First-principles data

1. GaIn4P4Sb (space group #44), at 1.5 GPa: DFT-HSE06 longest distance from Sb to its first shell of neighbours 2.736 Å, change in volume -2.159 %
2. Sc4AsSb2Bi (space group P2/m), -1.2% biaxial strain in the (001) plane: DFT-r2SCAN longest distance from Sb to its first shell of neighbours 2.987 Å, strain normal to the (001) plane 1.099 %
3. As3BeCdSbSn2 (space group #8), (001)-plane biaxial strain: -2.4%: DFT-r2SCAN longest distance from Sb to its first shell of neighbours 2.433 Å, strain normal to the (001) plane 2.479 %
4. Al3InP3Sb (space group #25), (001)-plane biaxial strain: -3%: DFT-HSE06 longest distance from Sb to its first shell of neighbours 2.586 Å, strain normal to the (001) plane 2.940 %
5. BiO3Sb (space group #33), uniaxial strain ε = +1.5% along [100]: DFT-r2SCAN longest distance from Sb to its first shell of neighbours 2.019 Å, mean transverse strain -0.406 %
6. AlAsGaSb (space group #25), (001)-plane biaxial strain: -2.4%: DFT-r2SCAN longest distance from Sb to its first shell of neighbours 2.618 Å, strain normal to the (001) plane 2.109 %
7. Al4P3Sb (space group #38): DFT-PBEsol longest distance from Sb to its first shell of neighbours 2.579 Å
8. Al2Ga2P3Sb (space group #5), at 1.5 GPa: DFT-HSE06 longest distance from Sb to its first shell of neighbours 2.591 Å, change in volume -1.821 %
9. AlGa3N3Sb (space group #8), (001)-plane biaxial strain: +1.2%: DFT-r2SCAN longest distance from Sb to its first shell of neighbours 2.499 Å, strain normal to the (001) plane -1.555 %
10. Rb4Li2BiSb (space group Amm2), -3% uniaxial strain along [001]: DFT-HSE06 longest distance from Sb to its first shell of neighbours 2.662 Å, mean transverse strain 0.962 %
11. B4P3Sb (space group #38), uniaxial strain ε = +1.5% along [001]: DFT-r2SCAN longest distance from Sb to its first shell of neighbours 2.196 Å, mean transverse strain -0.264 %
12. AsIr2SbSe2 (space group #4), uniaxial strain ε = -2.25% along [001]: DFT-r2SCAN longest distance from Sb to its first shell of neighbours 2.576 Å, mean transverse strain 0.436 %